Calculated properties

Crystal; Case; Method; Remark; 298 K reaction enthalpy [eV]
the reaction Rh(CH2CHCH2)(CO)2(g) + 1/4 N2H4(g) → Rh(s) + CH3CHCH2(g) + 2 CO(g) + 1/4 N2(g); -; CCSD(T) with measured sublimation enthalpies; -; -0.31
IrH(CO)4(g) + 9/2 O3(g) → Ir(s) + 4 CO2(g) + 9/2 O2(g) + 1/2 H2O(g); -; ωB97M(2) with measured sublimation enthalpies; the same calculation in ωB97M-V missed its lab check; -18.90
reaction Ru(cymene)(chd)(g) + 43/2 O2(g) → Ru(s) + 16 CO2(g) + 11 H2O(g); chd: 1,3-cyclohexadiene, cymene: p-cymene; ωB97M(2) with measured sublimation enthalpies; the same calculation in ωB97M-V missed its lab check; -91.95
the reaction Mo(CH2CHCH2)Cp(CO)2(g) + 3 CH3CH2OH(g) → Mo(s) + 8/3 CH3CHCH2(g) + 3 CH3CHO(g) + 2 CO(g); -; ωB97M-V with measured sublimation enthalpies; this method missed its lab check; 1.40
reaction Ni(CH2CHCH2)2(g) + 2 SiH4(g) → NiSi2(s) + 2 CH3CHCH2(g) + 3 H2(g); -; ωB97M-V with measured sublimation enthalpies and rev-vdW-DF2's formation energy of the solid; this method missed its lab check; -3.65
reaction Ta((CH3)3CN)(N(CH3)2)3(g) + 2 SiCl4(g) + 1/2 H2(g) → TaSi2(s) + CH3C(CH2)CH3(g) + 2 CH3NCH2(g) + 2 HCN(g) + 8 HCl(g); -; ωB97M(2) with measured sublimation enthalpies and rev-vdW-DF2's formation energy of the solid; the same calculation in ωB97M-V missed its lab check; 11.81
reaction 3 IrF6(g) + 19 SiH2I2(g) → Ir3Si5(s) + 9/2 SiF4(g) + 19/2 SiI4(g) + 19 H2(g); -; CCSD(T) with measured sublimation enthalpies and rev-vdW-DF2's formation energy of the solid; -; -54.33